{"formula": "gaseous NbHEt4", "case": "name: tetraethylhydridoniobium", "xc": "ωB97M-V without VV10//ωB97X-D3(BJ)", "remark": "not checked against measurements", "static electronic polarizability (α_xx + α_yy + α_zz)/3 [Å^3]": 22.7}
{"formula": "gaseous SiCl3(hmds)", "case": "name: (bis(trimethylsilyl)amino)trichlorosilane", "xc": "ωB97M-V without VV10//ωB97X-D3(BJ)", "remark": "not checked against measurements", "static electronic polarizability (α_xx + α_yy + α_zz)/3 [Å^3]": 27.9}
{"formula": "gaseous NbF5(py)", "case": "name: pentafluoro(pyridine)niobium", "xc": "ωB97M-V without VV10//ωB97X-D3(BJ)", "remark": "not checked against measurements", "static electronic polarizability (α_xx + α_yy + α_zz)/3 [Å^3]": 15.5}
{"formula": "gaseous YCl2(OSiMe3)", "case": "name: dichloro(trimethylsiloxo)yttrium", "xc": "ωB97M-V without VV10//ωB97X-D3(BJ)", "remark": "not checked against measurements", "static electronic polarizability (α_xx + α_yy + α_zz)/3 [Å^3]": 19.3}